compound & space group & case & experiment & functional & calculated band gap [eV] \\
\hline
SrLaAgSe3 & C2/m & +0.75% biaxial strain in the (010) plane & - & HSEsol & 1.65 \\
Ba2Mo2PO5 & P4/mmm & - & - & HSE12s & 0.00 \\
Ca3ScNSb2 & Immm & - & - & HSEsol & 0.41 \\
Ti6W5Rh & Immm & - & - & HSE & 0.00 \\
GaAl4N5 & I-4 & under uniaxial strain of +1% in the [110] direction & - & DD-r2SCANH & 5.33 \\
Fe6AlGe & P-6m2 & ferromagnetic (0001) planes stacked antiferromagnetically & - & HSE & 0.00 \\
SrMg2P2 & I4/mmm & - & - & HSE & 1.24 \\
Pb2Mg4SSe5 & P3m1 & - & - & B3PW91 & 2.09 \\
Si2HCl5 & P21/c & at 0.5 GPa & - & HSE06+D3(BJ) & 5.96 \\
spinel TiS2 & - & biaxially strained by +1% in the (110) plane & unstrained TiS2 (P-3m1): band gap 0.2 eV (approximate, degenerate semiconductor) & DFT-LDA & 0.00 \\
Ag2HgZrS2Te2 & C2 & - & - & evGW0@r2SCAN & 1.29 \\
NaHCl2 & Pnnm & under uniaxial strain of +4.5% in the [010] direction & - & vdW-DF-cx & 5.93 \\
Cd4ZnS5 & I-4m2 & biaxially strained by -2.4% in the (001) plane & - & HSE & 2.23 \\
C6H6O4 & P21 & at 1 GPa & - & optB88-vdW & 3.31 \\
UAsSe & P4/nmm & - & band gap 0 eV (PbFCl type, metallic, no gap) & r2SCAN+SOC & 0.00 \\
Ba2Ga2O5 & Ima2 & with the lattice vectors of Ba2In2O5 & - & HSE & 1.90 \\
CrWP8 & C2 & - & - & HSE & 0.00 \\
Mg4TeSeS10 & P-1 & under 3 GPa pressure & - & PBEsol+D3(BJ) & 0.00 \\
SrAu2GaAl & I-4m2 & - & - & HSE & 0.00 \\
Sc3GaO & Pmmm & - & - & HISS & 0.00 \\
SrPdBr6 & R-3 & - & - & PBE0-1/3 & 3.12 \\
CO2 & Pbcn & - & - & SCAN0 & 9.40 \\
Zr3Ni4Zn2 & C2/m & - & - & AM05 & 0.00 \\
Ta3NbMo2 & I4/mmm & +1% biaxial strain in (001), no Poisson relaxation & - & r²SCAN & 0.00 \\